Simulation summary

According to PET-OMat-S (machine-learned potential), trigonal GaAl₅Sb₃As₃ (space group P3m1, trigonal) has a G_Hill of 32.00 GPa, a VRH-averaged elastic modulus E of 80.40 GPa, a C11 of 101.3 GPa, a C12 of 33.54 GPa, a C13 of 27.98 GPa and a C33 of 113.1 GPa. At the EAM (force field) level, tetragonal FeAg (space group P4/mmm, tetragonal) (on the lattice of FePt) shows a G_Hill of 59.18 GPa, a VRH-averaged elastic modulus E of 161.6 GPa, a C11 of 301.5 GPa, a C12 of 114.8 GPa, a C13 of 186.1 GPa and a C33 of 225.0 GPa.